Calculated properties

tetragonal CaYCo4P4 (P4/mmm); DFT (r2SCAN); formation energy per atom: -0.94 eV per atom
triclinic KCu2CrCl8 (P-1); r2SCAN+U+rVV10; formation energy per atom: -1.20 eV per atom
tetragonal Ca2Pt4InGe3 (P-4m2); DFT (r2SCAN); formation energy per atom: -0.82 eV per atom
orthorhombic YFeAl4 (Pmma); DFT (r2SCAN); formation energy per atom: -0.39 eV per atom
orthorhombic Fe2Pd5Al (Pbam); DFT (r2SCAN); formation energy per atom: -0.38 eV per atom
trigonal KLiRhCl6 (P312); r2SCAN+rVV10; formation energy per atom: -1.37 eV per atom
monoclinic Pd2Ag2AuIn2 (C2/m); DFT (r2SCAN); formation energy per atom: -0.26 eV per atom
orthorhombic Ba2Zn3Sn5 (Ibam); DFT (r2SCAN); formation energy per atom: -0.43 eV per atom
tetragonal CaHAt (P4/nmm); r2SCAN+rVV10; formation energy per atom: -1.16 eV per atom
LiSrLa3MnO8 (Amm2); r2SCAN+U; formation energy per atom: -3.20 eV per atom
hexagonal HfRhIn (P-62m); DFT (r2SCAN); formation energy per atom: -0.67 eV per atom
orthorhombic GdUTe6 (Amm2); r2SCAN+rVV10; formation energy per atom: -0.96 eV per atom
rhombohedral Gd2TeI2 (R-3m); r2SCAN+rVV10; formation energy per atom: -1.53 eV per atom
Cs2KCeCl6 (Fm-3m); r2SCAN+U; formation energy per atom: -2.46 eV per atom
monoclinic Sr2PdBr (P21/m); r2SCAN+rVV10; formation energy per atom: -1.21 eV per atom
orthorhombic RbSmHgTe3 (Cmcm); r2SCAN+rVV10; formation energy per atom: -1.18 eV per atom
hexagonal Hf3Pd2AuAl3 (P-62m); DFT (r2SCAN); formation energy per atom: -0.68 eV per atom
orthorhombic TlSc2PuO8 (Cmmm); DFT (r2SCAN); formation energy per atom: -2.59 eV per atom
monoclinic LiCaGaP2 (C2/m); DFT (r2SCAN); formation energy per atom: -0.89 eV per atom
monoclinic Tl3Pr2TmTe6 (C2/m); r2SCAN+rVV10; formation energy per atom: -1.23 eV per atom
Ag2PbPuCl8 (P-1); r2SCAN+rVV10; formation energy per atom: -1.44 eV per atom
Cs2CdMnBr6 (R-3m); r2SCAN+U+rVV10; formation energy per atom: -1.56 eV per atom
monoclinic SrPdZn11 (C2/m); DFT (r2SCAN); formation energy per atom: -0.22 eV per atom
Zn2GaAl3 (C2/m); DFT (r2SCAN); formation energy per atom: 0.06 eV per atom
Rb3K4NaBr8 (R-3m); r2SCAN+rVV10; formation energy per atom: -1.94 eV per atom
LaCoSb2 (P4/nmm); DFT (r2SCAN); formation energy per atom: -0.73 eV per atom
orthorhombic SrCaMg4Pt2 (Amm2); DFT (r2SCAN); formation energy per atom: -0.65 eV per atom
monoclinic KAsBr3 (C2/m); r2SCAN+rVV10; formation energy per atom: -0.98 eV per atom
orthorhombic Fe6AlSi (Cmmm); DFT (r2SCAN); formation energy per atom: -0.19 eV per atom
monoclinic Ba3YAl2O8 (P2/c); DFT (r2SCAN); formation energy per atom: -3.15 eV per atom
rhombohedral SrCa2LaIn4 (R-3m); DFT (r2SCAN); formation energy per atom: -0.58 eV per atom
trigonal Li2PaBr6 (P-31c); r2SCAN+rVV10; formation energy per atom: -1.72 eV per atom